First-principles data

[r2SCAN on HSE06 geometries] monoclinic O2Zr (P21/c), substitutional Nb on the Zr site (NbZr), charge -1, spin 1, about C1 symmetry, nucleus: O with 3 Zr at 2.14 to 2.23 Å and 1 Nb at 2.23 Å, 2.23 Å from the atom with the most spin (remark: in a test radical the isotropic part was over 25% off the all-electron value): ¹⁷O isotropic hyperfine coupling constant = -1.44 MHz, electron–nuclear dipolar coupling constant T for ¹⁷O (A∥ = A_iso + 2T) = -1.63 MHz
[DD-PBE0 on HSE06 geometries] C-type O3Y2, substitutional Sn on the Y site (SnY), charge -2, spin 1/2, on the Y site with 6 O at a mean 2.28 Å, about C3 symmetry, nucleus: O with 4 Y at 2.26 to 2.32 Å, 4.64 Å from the atom with the most spin, mean of 3 alike (remark: this charge is never the stable one): ¹⁷O isotropic hyperfine coupling constant = -0.86 MHz, electron–nuclear dipolar coupling constant T for ¹⁷O (A∥ = A_iso + 2T) = -0.20 MHz, ¹⁷O quadrupolar coupling constant CQ = -0.82 MHz, Voronoi spin population of the atom = 0.002 electrons
[PBEsol on HSE06 geometries] MgO (Fm-3m), Ga on Mg's site next to a vacancy of Mg, charge +1, spin 1, about C2v symmetry, nucleus: O with 5 Mg at 2.14 to 2.23 Å, with the most spin, mean of 2 alike: ¹⁷O isotropic hyperfine coupling constant = -11.7 MHz, electron–nuclear dipolar coupling constant T for ¹⁷O (A∥ = A_iso + 2T) = -35.3 MHz, ¹⁷O quadrupolar coupling constant CQ = -8.22 MHz, Voronoi spin population of the atom = 0.484 electrons
[DD-PBE0 on HSE06 geometries] wurtzite zinc monoxide (P63mc), substitutional technetium on the zinc site, charge +3, spin 1, about C3v symmetry, nucleus: O with 1 Tc at 1.83 Å and 3 Zn at 2.13 to 2.24 Å, 1.83 Å from the atom with the most spin, mean of 3 alike: ¹⁷O isotropic hyperfine coupling constant = -2.90 MHz, electron–nuclear dipolar coupling constant T for ¹⁷O (A∥ = A_iso + 2T) = -8.81 MHz, ¹⁷O quadrupolar coupling constant CQ = 4.07 MHz, Voronoi spin population of the atom = 0.086 electrons
[r2SCAN on HSE06 geometries] alpha-Al2O3 (R-3c), vanadium (V, which isn't a vacancy) on Al's site, charge 0, spin 1, about C3 symmetry, nucleus: O with 3 Al at 1.85 to 1.99 Å and 1 V at 2.03 Å, 2.03 Å from the atom with the most spin, mean of 3 alike (remark: in a test radical the isotropic part was over 25% off the all-electron value): ¹⁷O isotropic hyperfine coupling constant = -1.36 MHz, electron–nuclear dipolar coupling constant T for ¹⁷O (A∥ = A_iso + 2T) = 0.77 MHz
[HSE06] tetragonal rutile O2Sn, substitutional W on the Sn site (WSn), charge +1, spin 1/2, about D2h symmetry, nucleus: O with 1 W at 1.95 Å and 2 Sn at 2.15 Å, 1.95 Å from the atom with the most spin, mean of 2 alike (remark: sensitive to the k-mesh): ¹⁷O isotropic hyperfine coupling constant = 2.20 MHz, electron–nuclear dipolar coupling constant T for ¹⁷O (A∥ = A_iso + 2T) = 1.33 MHz, ¹⁷O quadrupolar coupling constant CQ = 3.98 MHz, quadrupole asymmetry parameter = 0.06, Voronoi spin population of the atom = -0.004 electrons, site-projected net spin of p character (PAW sphere) = -0.013 electrons
[HSE06] hexagonal La2O3, substitutional Ge on the La site (GeLa), charge -2, spin 1/2, about C1 symmetry, nucleus: O with 5 La at 2.39 to 2.81 Å, 3.43 Å from the atom with the most spin (remark: this charge is never the stable one): ¹⁷O isotropic hyperfine coupling constant = -9.53 MHz, electron–nuclear dipolar coupling constant T for ¹⁷O (A∥ = A_iso + 2T) = -2.34 MHz, ¹⁷O quadrupolar coupling constant CQ = 1.63 MHz, quadrupole asymmetry parameter = 0.22, Voronoi spin population of the atom = 0.024 electrons, PAW-sphere s spin population of the atom = 0.001 electrons
[r2SCAN on HSE06 geometries] α-quartz GeO2, N-N pair (NO–NO), charge -1, spin 1/2, about C1 symmetry, nucleus: O with 2 Ge at 1.74 to 1.76 Å, 2.88 Å from the atom with the most spin (remark: this charge is never the stable one; in a test radical the isotropic part was over 25% off the all-electron value): ¹⁷O isotropic hyperfine coupling constant = -4.83 MHz, electron–nuclear dipolar coupling constant T for ¹⁷O (A∥ = A_iso + 2T) = -1.18 MHz
[PBEsol on HSE06 geometries] beta-Ga2O3 (C2/m), Be on Ga's site next to a vacancy of Ga, charge -1, spin 1/2, on the Ga site with 4 O at a mean 1.84 Å and the Ga site with 6 O at a mean 2.00 Å, about C1 symmetry, nucleus: O with 1 O at 1.30 Å and 1 Ga at 2.20 Å, with the most spin (remark: this charge is never the stable one; the ground state is unsure): ¹⁷O isotropic hyperfine coupling constant = -20.6 MHz, electron–nuclear dipolar coupling constant T for ¹⁷O (A∥ = A_iso + 2T) = -79.2 MHz, ¹⁷O quadrupolar coupling constant CQ = 14.1 MHz, Voronoi spin population of the atom = 0.471 electrons
[PBEsol on HSE06 geometries] α-quartz O2Si, O-Hf pair (O_i–Hf_Si), charge +2, spin 1, about C1 symmetry, nucleus: O with 2 Si at 1.62 Å, 2.78 Å from the atom with the most spin: ¹⁷O isotropic hyperfine coupling constant = -4.11 MHz, electron–nuclear dipolar coupling constant T for ¹⁷O (A∥ = A_iso + 2T) = -2.42 MHz, ¹⁷O quadrupolar coupling constant CQ = -4.89 MHz, Voronoi spin population of the atom = 0.027 electrons
[DD-PBE0 on HSE06 geometries] monoclinic HfO2 (P21/c), Ta on Hf's site next to interstitial H, charge +1, spin 1/2, about C1 symmetry, nucleus: O with 1 Ta at 2.15 Å and 3 Hf at 2.16 to 2.25 Å, 2.15 Å from the atom with the most spin (remark: this charge is never the stable one): ¹⁷O isotropic hyperfine coupling constant = -1.14 MHz, electron–nuclear dipolar coupling constant T for ¹⁷O (A∥ = A_iso + 2T) = -3.23 MHz, ¹⁷O quadrupolar coupling constant CQ = 0.96 MHz, Voronoi spin population of the atom = 0.029 electrons
[PBEsol on HSE06 geometries] HfO4Zr (Pc), substitutional Mn on the Hf site (MnHf), polar orthorhombic phase, Hf and Zr in alternate (001) planes, charge 0, spin 3/2, about C1 symmetry, nucleus: O with 1 Mn at 1.90 Å, 1 Hf at 2.07 Å and 1 Zr at 2.21 Å, 1.9 Å from the atom with the most spin: ¹⁷O isotropic hyperfine coupling constant = 0.15 MHz, electron–nuclear dipolar coupling constant T for ¹⁷O (A∥ = A_iso + 2T) = 3.26 MHz, ¹⁷O quadrupolar coupling constant CQ = -4.29 MHz, Voronoi spin population of the atom = 0.022 electrons